First-principles data

1. monoclinic hafnium oxide, interstitial copper atom paired with a carbon dopant on an oxygen site, charge 0, spin 1/2, on the O site with 4 Hf at a mean 2.20 Å, about C1 symmetry, nucleus: O with 3 Hf at 2.04 to 2.14 Å, 2.65 Å from the atom with the most spin: r2SCAN on HSE06 geometries (remark: in a test radical the isotropic part was over 25% off the all-electron value) isotropic ¹⁷O HFCC -11.2 MHz, electron–nuclear dipolar coupling constant T for ¹⁷O (A∥ = A_iso + 2T) -5.38 MHz